{"formula": "AlP0.3125As0.6875/Ga0.8125Al0.1875As interface, (001) orientation, at the in-plane lattice constant of Al0.375Ga0.625As", "xc": "HSE06 with spin–orbit coupling", "electron barrier from the first layer into the second [eV]": 0.179, "hole barrier from the first layer into the second [eV]": -0.575, "calculated first layer's gap [eV]": 1.922, "calculated second layer's gap [eV]": 1.526}
{"formula": "Hg0.0625Zn0.1875Mg0.75S0.625Te0.375/Cd0.4375Hg0.5625S interface, (001) orientation, at the in-plane lattice constant of InP", "xc": "HSE06 with spin–orbit coupling", "electron barrier from the first layer into the second [eV]": -1.487, "hole barrier from the first layer into the second [eV]": 0.270, "calculated first layer's gap [eV]": 2.262, "calculated second layer's gap [eV]": 1.044}
{"formula": "single-layer ZrS2 covered by BaF2(111)", "xc": "r²SCAN+rVV10", "remark": "this method missed its lab check", "static permittivity of the film's bulk crystal along the normal": 7.33, "electronic permittivity of the film's bulk crystal along the normal": 2.30}
{"formula": "C2/c Nb2O5(100) on F-43m ZnS(110)", "xc": "r²SCAN+rVV10", "work of separation [J/m²]": 0.42, "shortest distance across [Å]": 2.04, "interface dipole [eV]": -0.45}
{"formula": "P-4m2 InGaP2(100) [zincblende (110)] on Fd-3m Si(110), fit 3", "xc": "r²SCAN+rVV10", "remark": "not checked against measurements", "valence offset (film less substrate) [eV]": -0.17, "conduction offset (film less substrate) [eV]": 0.47}
{"formula": "InMo on amorphous HfO2", "xc": "r²SCAN with HSE06 band edges", "remark": "a learned potential made the glass; doubtful", "hole barrier [eV]": 3.86}
{"formula": "MgSe0.875S0.125/Hg0.4375Zn0.25Mg0.3125S0.6875Te0.3125 interface, (001) orientation, at the in-plane lattice constant of InP", "xc": "HSE06 with spin–orbit coupling", "electron barrier from the first layer into the second [eV]": -1.215, "hole barrier from the first layer into the second [eV]": -1.162, "calculated first layer's gap [eV]": 3.575, "calculated second layer's gap [eV]": 1.198}
{"formula": "Ti(0001) on HfSi2(101) (C49 structure)", "xc": "r²SCAN+rVV10", "remark": "this method failed its lab check", "work of separation [J/m²]": 4.42, "work of adhesion (at most twice the metal's surface energy) [J/m²]": 4.42, "contact angle [degrees]": 33}
{"formula": "HfRh on β-Ga2O3(001)", "xc": "r²SCAN with HSE06 band edges", "remark": "this method failed its lab check", "electron barrier [eV]": -0.08, "hole barrier [eV]": 4.26}
{"formula": "Co2B/AlN(0001) metal-semiconductor junction", "xc": "r²SCAN with HSE06 band edges", "remark": "this method failed its lab check", "electron barrier [eV]": 2.91, "hole barrier [eV]": 2.69}
{"formula": "Au(110) covered by ferroelectric orthorhombic ZrO2(110)", "xc": "r²SCAN+rVV10", "remark": "an idealized interface; this method failed its lab check", "inverse interface capacitance with relaxed ions [m²/F]": 1.8, "added equivalent oxide thickness with relaxed ions [Å]": 0.6}
{"formula": "Ru(0001) coating on Ti2N(111)", "xc": "r²SCAN+rVV10", "spacing [Å]": 2.13}
{"formula": "F-43m ZnS(110) on P-4m2 Si3Ge(112) [diamond structure (110)], fit 4", "xc": "hybrid DFT (HSE06)", "remark": "this method missed its lab check", "valence offset (film less substrate) [eV]": -1.99, "conduction offset (film less substrate) [eV]": 0.57}
{"formula": "I4/mmm Bi2O2Te(112) on P212121 BaSiO3(001)", "xc": "r²SCAN+rVV10 with HSE06 band edges", "valence offset (film less substrate) [eV]": 3.26}
{"formula": "Mg4Nb2O9(0001) covered by ThN(100)", "xc": "r²SCAN+rVV10", "remark": "this method failed a lab check: work of separation", "work of separation [J/m²]": 2.09}
{"formula": "a-HfO2 covered by crystalline Ta3TiN4, with 2 interfacial O atoms per nm²", "xc": "r²SCAN with HSE06 band edges", "remark": "a learned potential made the glass; doubtful", "hole barrier [eV]": 3.947}